Calculated properties

Task: estimate the r2SCAN+rVV10 result for the band of the skeletal bend at N bonded to two C, Hf and Mg (mixed with the Hf-N stretch of N bonded to two C, Hf and Mg; one mode per cell) at the reacting site after the step Mg-O-H* + Hf(NMe2)4 → Mg-O-Hf(NMe2)3* + HNMe2 (earlier: MgCp2 binds at O-H and loses Cp as CpH, then H2O replaces the grafted group's Cp with OH, releasing CpH) on OH-terminated α-cristobalite SiO<sub>2</sub>(101) with 4.9 single Si-OH groups per nm² (simulation cell of 1.6 nm²) (remark: not checked against measurements; the product may have lower forms).
Answer: per-cell infrared absorption intensity for light polarized normal to the surface 1.4 km/mol

Q: What does ωB97M-V//r2SCAN+rVV10 with a CCSD(T) cluster correction give for the reaction S-H* + InMe3 → S-InMe2* + CH4 (first ligand exchange) on Ge(100)-(2×1), with one SH and one H on each dimer, and every SH on the same side of the row (1.28 nm² cell) (remark: not checked against measurements)?
A: The energy of adsorption before reaction, with negative values for bound states is -0.76 eV, the reaction energy after desorption of the gaseous product, relative to the separated reactants is -2.11 eV, the product-complex energy relative to the separated reactants (products adsorbed, not yet desorbed) is -2.29 eV and the product desorption energy is 0.19 eV.

Task: estimate the r2SCAN-D4/SMD//B3LYP-D4 result for the wet-etch step in which HF in water breaks the Ge-Si bond of the SiGe cluster model GeH<sub>2</sub>(SiH<sub>3</sub>)-SiH<sub>3</sub> (no additional explicit waters, 1 M etchant, direct pathway without adduct formation) (remark: this method missed its lab check).
Answer: G(reactant complex) − G(separated reactants) at 25 °C 21.4 kJ/mol, Gibbs free energy of the transition state (Ge–F formation, Ge–Si cleavage and H transfer) relative to the separated reactants at 25 °C 185.2 kJ/mol and G(product complex) − G(separated reactants) at 25 °C -4.7 kJ/mol

Q: What does r2SCAN give for Cu replacing Co at the coincident-site interface formed by Si-terminated CoSi<sub>2</sub>(111) and Ru(0001) (solute on the most open Co site, 0.86 nm² per solute atom, 7:13 surface-cell match, 5.2° rotation, Ru strain 2% and 2%) (remark: not checked against measurements; an idealized interface, with no sites tried inside the Ru)?
A: The energy change on moving the solute from a substitutional site in bulk CoSi<sub>2</sub> to the segregation site is -0.23 eV.

Task: estimate the PBEsol result for the band of the C-C stretch of CH bonded to two C and Ru (mixed with the bend of CH bonded to two C and Ru; the highest in wavenumber of 3 such; 2 modes per cell) at the reacting site before the step C5H5* → C5H4* + H* (earlier: Cp is adsorbed alone) on Ru(0001) with no preadsorbed species (simulation cell of 1.0 nm²).
Answer: ⟨d⟩ of the stretching bonds 1.460 angstrom

Q: What does r2SCAN give for In in an interstitial position in tantalum(III) nitride [P-62m, no. 189] (remark: not checked against measurements; may not be converged with the cell's size; it pushes an atom of N off its site)?
A: The solution energy of In relative to bulk In is 12.03 eV.

Q: What does r2SCAN+rVV10 give for the reaction O-H* + O-Al(OMe)2* → (O)2Al(OMe)* + MeOH (later ligand exchange; following O-H* + Al(OMe)3 → O-Al(OMe)2* + MeOH; the grafted Al is bonded to one O and two OH of the surface) on hydroxylated α-Al2O3(0001), with 15.3 bridging OH per nm² (1.37 nm² cell) (remark: charges from the smooth valence density)?
A: The net charge on the reacting H atom from Bader analysis of the transition state is 0.63 e and the net charge on the reacting Al atom from Bader analysis of the transition state is 2.50 e.

Q: What does rev-vdW-DF2//r2SCAN+rVV10 give for the reaction O-H* + O-Ti(OiPr)3* → (O)2Ti(OiPr)2* + iPrOH (later ligand exchange; following O-H* + Ti(OiPr)4 → O-Ti(OiPr)3* + iPrOH; the grafted Ti is bonded to two O and one OH of the surface) on hydroxylated HfO<sub>2</sub>(001) of the monoclinic phase, with 7.6 bridging OH groups per nm² (simulation cell of area 1.06 nm²) (remark: not checked against measurements)?
A: The reaction energy to the separated products is 1.54 eV, the reaction energy to the separated products, at the best site found is 0.97 eV, the E<sub>adsorbed</sub> products − E<sub>reactants</sub>, before desorption is 0.25 eV and the gaseous product desorption energy is 1.28 eV.

Task: estimate the r2SCAN+rVV10 result for a free-standing (001) film of 6 cation layers cut from polar orthorhombic (Pca21) ZrO2 (polar axis c, with 1 NH3 taken up on each face per 27 Å² cell, faces named by its polarization as cut) (remark: not checked against measurements; the film left that phase as it relaxed, and what it became depends on the search; rough, as the bare film leaves this phase).
Answer: E<sub>ads</sub> per NH<sub>3</sub> on the clean slab (negative if exothermic) -1.121 eV

Q: What does r2SCAN give for Pt diffusion via vacancies in niobium(III) nitride [P-6m2, no. 187] (occupying the Nb lattice site, associated with a missing Nb atom)?
A: The Q<sub>Bader</sub>(Pt), lowest-energy state is 0.18 e, the Pt magnetic moment in the lowest-energy configuration is 0 μB, the relaxation volume in the lowest-energy state is -1.8 Å3 and the shortest Pt-N distance in the lowest-energy state is 2.00 angstrom.

Q: What does LDA give for NaCl-type CaO with 4 Sr substituted for Ca per 16 formula units (one quasi-random cell, stress-free, space group Fmm2, pseudocubic axes a ≤ b ≤ c) (remark: the same calculation in r2SCAN+rVV10 missed its lab check)?
A: The soft-mode frequency (E ∥ a) is 224 cm-1, the soft-mode frequency (E ∥ b) is 224 cm-1, the soft-mode frequency along the c axis is 225 cm-1, the soft-mode share of the a-axis lattice permittivity is 0.21, the b-axis soft-mode contribution normalized to the b-axis ionic dielectric constant is 0.21 and the c-axis soft-mode contribution normalized to the c-axis ionic dielectric constant is 0.56.

Q: What does LDA on r2SCAN+rVV10 geometries give for an isolated slab of 6 cation layers cleaved from bulk rutile TiO<sub>2</sub> (P42/mnm) along the (110) plane (2x1 cell, bare film, Be-doped at 1 Ti sites with 1 O vacancy, cell area 38 Å², dopants in the 2nd cation layer) (remark: not checked against measurements)?
A: The solution energy (taking up wurtzite BeO and giving off rutile TiO2) is 2.309 eV per Be and the change in E<sub>vac</sub>(dopant side) − E<sub>vac</sub>(far side) due to doping is 0.07 eV.

Q: What does LC-ωPBE-D3(BJ)/SMD//B3LYP-D4 give for the aqueous cleavage of the Si-Si bond of SiF3-SiH(SiH3)2 (a cluster model of silicon) by HF (3 further explicit waters, etchant at 1 mol/L, associative path) (remark: this method missed its lab check; no saddle was found, so a constrained structure stands in for it)?
A: The ΔG(separated reactants → TS3, 25 °C) for Si–O formation coupled with 2 H transfers is 105.5 kJ/mol.

Task: estimate the TASK result for O vacancy near the amorphous La<sub>2</sub>O<sub>3</sub>/amorphous HfO<sub>2</sub> interface (site in the amorphous HfO<sub>2</sub> film, 4.1 Å off interface 2, CN = 3 (Hf)) (remark: one site in one model; the same calculation in HSE06 missed its lab check).
Answer: defect effective U parameter centered on charge state 0 0.99 eV and defect effective U parameter centered on charge state -1 -0.14 eV

Task: estimate the r2SCAN on HSE06 geometries result for a complex of a substitutional Se dopant and F in an interstitial position in elemental silicon (charge 0, spin 1/2, about Cs symmetry, nucleus: F with 1 Si at 1.62 Å, part of the defect, 3.13 Å from the atom with the most spin) (remark: probably depends on the cell's size; sensitive to the k-mesh; in a test radical the isotropic part was over 25% off the all-electron value).
Answer: ¹⁹F isotropic hfc constant 22.5 MHz and ¹⁹F dipolar hyperfine coupling T (A∥ = A<sub>iso</sub> + 2T) 3.85 MHz

Task: estimate the rev-vdW-DF2 result for Si<sub>3</sub>H<sub>8</sub> adsorbed on Ni-terminated δ-Ni<sub>2</sub>Si(100) (axes b < a < c) precovered with 2.9 PF<sub>3</sub> per nm² (A = 1.05 nm²) (remark: this method missed its lab check on clean surfaces; the layer rearranges into a higher form than its reference, and a lower one may exist; an adsorbate has partly split; it may split as it lands).
Answer: ΔE<sub>ads</sub> (negative for stable adsorption) -3.05 eV and change in E<sub>ads</sub> with respect to the pristine surface (positive = less strongly bound) 0.45 eV